First-principles data

Task: estimate the harmonic transition-state theory on optB88-vdW//rev-vdW-DF2 result for the reaction Mo((CH3)3CN)2(N(CH3)2)2* → Mo((CH3)3CN)2(N(CH3)2)* + N(CH3)2* on Mo(110) precovered with 9.1 NH per nm² (1.75 nm² cell) (remark: the same calculation in rev-vdW-DF2 missed its lab check on clean surfaces' barriers; the layer rearranges into a higher form than its reference, and a lower one may exist; may be too fast, as any rise to the separated fragments isn't counted).
Answer: log10 of the reaction probability per collision from the gas (300 °C, if the layer doesn't block it) -10.3

Task: estimate the harmonic transition-state theory on RPBE//rev-vdW-DF2 result for the reaction RuCp2* → Ru(Cp)* + (Cp)* on Ru(0001) precovered with 1.9 (Cp) per nm² (1.59 nm² cell) (remark: DFT didn't follow the whole path; may be too fast, as any rise to the separated fragments isn't counted).
Answer: log10 of the reaction probability per collision from the gas (300 °C, if the layer doesn't block it) -26.9